DFT results

- amorphous Ge37S50Se13: r2SCAN+rVV10 (remark: a learned potential made the glass; this method failed its lab check; its conductivities tend to be low) Allen–Feldman thermal conductivity κAF at T = 600 K 0.221 W/m-K
- amorphous Zr0.58Hf0.42O1.217N0.522: r2SCAN+rVV10 (remark: a learned potential made the glass; this method failed its lab check; its conductivities tend to be low) kAF (T = 300 K) 0.915 W/m-K, heat diffusivity at 300 K 0.366 mm²/s